First-principles data

SCAN predicts that C1 Nb1 Ta1 (space group #156) has an E_form of -0.6 eV/atom. PET-MAD-S 1.6+D3(BJ) (machine-learned potential) gives an isolated sheet of Bi1 Sb1 Te3 an E_form of -0.2 eV/atom. PET-MAD-S 1.6 (machine-learned potential) predicts that Pb2 S1 Se1 Sn2 Te2 (space group #123) (2 + 2 superlattice) has an E_form of -0.4 eV/atom. GGA-PBE predicts that As1 Br2 P1 Pd2 (space group #4) has an E_form of -0.2 eV/atom.